Computed values

Calculations on InNaO (space group P4/mmm) with r²SCAN yield a near-Fermi-level density of states (DOS, window half-width ≈ 0.2 eV) of 0.197 states/eV per atom and an average Fermi velocity of 6.632 10⁵ m/s.
Calculations on GeSiTi (space group Fdd2) with PBEsol yield a near-Fermi-level density of states (DOS, window half-width ≈ 0.2 eV) of 0.364 states/eV per atom.